Computed values

## Ge2SeTe (space group R3m)
rev-vdW-DF2 results
wavenumber of the lowest-lying optical phonon at the Brillouin zone centre (negative if imaginary): 48.71 cm-1

## SnPb2ZnSeTe3 (space group Pm)
DFT (PBEsol) results
bulk modulus K: 33 GPa

## TaVAl (space group Imma)
DFT (r2SCAN) results
mean atomic volume: 15.4 Å³ per atom

## ScZrRu2 (space group Fm-3m)
TM results
D(E) averaged from about 0.2 eV below to about 0.2 eV above E_F: 0.433 states/eV per atom
average band velocity magnitude at E_F: 6.612 10⁵ m/s